At the TPSS level, trigonal Zr2NbVN4 (No. 156) shows an energy of formation of -1.35 eV per atom. At the PBEsol level, tetragonal CrMoIr8 (No. 83) shows an energy of formation of -0.15 eV per atom.